According to RPBE//r2SCAN+rVV10, the etch step (*Si)SiH2F + HCl(g) → *SiH + SiH2ClF(g) (HCl breaking the last Si-Si back bond) on Si(111), with one H on each top Si atom (1.15 nm² cell) (remark: not checked against measurements) has a ΔE_ads before reaction (negative if bound) of 0.01 eV, a net reaction energy including product desorption, relative to the separated reactants of -0.93 eV, an energy of the adsorbed products relative to the separated reactants, before desorption of -0.82 eV and an E_des of the gaseous product of -0.12 eV.
According to rev-vdW-DF2//r2SCAN+rVV10, the reaction Ru(chd)(CO)3 → Ru(chd)(CO)2* + CO (neutral ligand's displacement; chd = 1,3-cyclohexadiene) on hydroxylated α-cristobalite SiO2(101) with 4.9 single silanols per nm² (1.63 nm² supercell) (remark: not checked against measurements) has an adsorption energy of the reactant before it reacts (negative values mean binding) of -0.55 eV, an overall reaction energy, from separated reactants to separated products of 1.00 eV, a best-site reaction energy including product desorption, from separated reactants to separated products (best of the sites found) of 0.84 eV, an E(adsorbed products) − E(separated reactants), before desorption of 0.84 eV and a product desorption energy of 0.16 eV.
At the rev-vdW-DF2//r2SCAN+rVV10 level, the reaction N-SiH2I* + NH3 → N-SiH2(NH2)* + HI (co-reactant's ligand exchange; following N-H* + SiH2I2 → N-SiH2I* + HI; the grafted Si is bonded to one NH of the surface) on β-Si3N4(0001) surface with 6.0 NH2/nm² and 6.0 NH/nm² (1.50 nm² supercell) (remark: not checked against measurements) shows an adsorption energy of the reactant before it reacts (negative values mean binding) of -0.30 eV, an overall reaction energy, from separated reactants to separated products of 0.47 eV, an E(adsorbed products) − E(separated reactants), before desorption of -0.44 eV and a product desorption energy of 0.91 eV.
At the HSE06-D3(BJ)//r2SCAN+rVV10 level, the reaction SnH4(g) → SnH3* + H* (dissociative adsorption; SnH3 goes to the Ge atom and H to the Si atom) at the two atoms of one dimer (bare Si and bare Ge) on unpassivated, adsorbate-free Si(001) surface, 2×1 (2.36 nm² supercell) (remark: not checked against measurements) shows an adsorption energy of the reactant before it reacts (negative values mean binding) of -0.82 eV and an E(product) − E(separated reactants) of -2.40 eV.
According to HSE06-D3(BJ)//r2SCAN+rVV10, the reaction Si3H8(g) + H* → SiH3* + Si2H6(g) (exchange with a surface group; the two bonds swap partners) at a surface Ge atom on H/Ge(111) (1.25 nm² supercell) (remark: not checked against measurements) has an adsorption energy of the reactant before it reacts (negative values mean binding) of -0.50 eV, an overall reaction energy, from separated reactants to separated products of -0.43 eV, an E(adsorbed products) − E(separated reactants), before desorption of -0.80 eV and a product desorption energy of 0.37 eV.
At the HSE06-D3(BJ)//r2SCAN+rVV10 with a ωB97M-V cluster correction level, the reaction H(g) + CH3* → CH4(g) (abstraction by a radical) at a surface C atom on 4H-SiC(000-1) passivated with hydrogen except at the sites involved (H adsorbed on a neighboring C atom, simulation cell of 0.98 nm²) (remark: not checked against measurements) shows a ΔE_ads of the pre-reaction complex (negative when bound) of 0.03 eV, an energy of the separated products relative to the separated reactants of -0.87 eV, an energy of reaction with all products still adsorbed, relative to the isolated reactants of -1.03 eV and a gaseous product desorption energy of 0.17 eV.